Computed values

[r2SCAN+rVV10] Br6LiRb2Rh (P-3m1): average on-site force constant of Rb = 18 N/m, average on-site force constant of Li = 27 N/m, average on-site force constant of Rh = 265 N/m, average on-site force constant of Br = 69 N/m
[r2SCAN+rVV10] CdSb2Sn (I-42d): average on-site force constant of Cd = 80 N/m, average on-site force constant of Sn = 134 N/m, average on-site force constant of Sb = 124 N/m
[DFT (r2SCAN)] BaCO3 (C2/c): average on-site force constant of Ba = 98 N/m, average on-site force constant of C = 877 N/m, average on-site force constant of O = 367 N/m
[r2SCAN+U+rVV10] Cl3CoCs (P6_3/mmc): average on-site force constant of Cs = 27 N/m, average on-site force constant of Co = 103 N/m, average on-site force constant of Cl = 64 N/m
[r2SCAN+rVV10] YMnInSe3 (P21/m): average on-site force constant of Y = 118 N/m, average on-site force constant of Mn = 110 N/m, average on-site force constant of In = 20 N/m, average on-site force constant of Se = 92 N/m
[r2SCAN+rVV10] Nb2CS2 (R-3m): average on-site force constant of Nb = 229 N/m, average on-site force constant of C = 228 N/m, average on-site force constant of S = 167 N/m
[DFT (r2SCAN)] AsO5Sb (C2/c): average on-site force constant of Sb = 586 N/m, average on-site force constant of As = 780 N/m, average on-site force constant of O = 285 N/m
[r2SCAN+rVV10] C3H5KN2O5 (Pnnm): average on-site force constant of K = 53 N/m, average on-site force constant of C = 883 N/m, average on-site force constant of O = 461 N/m, average on-site force constant of N = 834 N/m, average on-site force constant of H = 264 N/m
[r2SCAN+rVV10] Ba6TeS4 (Cmcm): average on-site force constant of Ba = 65 N/m, average on-site force constant of Te = 47 N/m, average on-site force constant of S = 64 N/m
[DFT (r2SCAN)] CMgNi3 (Pm-3m): average on-site force constant of Mg = 101 N/m, average on-site force constant of Ni = 123 N/m, average on-site force constant of C = 256 N/m
[DFT (r2SCAN)] CaMoO4 (I4_1/amd): average on-site force constant of Ca = 108 N/m, average on-site force constant of Mo = 992 N/m, average on-site force constant of O = 259 N/m
[DFT (r2SCAN)] AlB2InO6 (R-3): average on-site force constant of In = 254 N/m, average on-site force constant of Al = 295 N/m, average on-site force constant of B = 638 N/m, average on-site force constant of O = 366 N/m
[r2SCAN+U] MnO6Ti2Zn (R3): average on-site force constant of Zn = 123 N/m, average on-site force constant of Mn = 145 N/m, average on-site force constant of Ti = 368 N/m, average on-site force constant of O = 201 N/m
[r2SCAN+rVV10] N2Se2Sr5 (C2/m): average on-site force constant of Sr = 90 N/m, average on-site force constant of N = 85 N/m, average on-site force constant of Se = 80 N/m
[DFT (r2SCAN)] KSmHP3O10 (P-1): average on-site force constant of K = 27 N/m, average on-site force constant of Sm = 236 N/m, average on-site force constant of H = 190 N/m, average on-site force constant of P = 1036 N/m, average on-site force constant of O = 380 N/m
[DFT (r2SCAN)] P3Pd (Im-3): average on-site force constant of Pd = 164 N/m, average on-site force constant of P = 182 N/m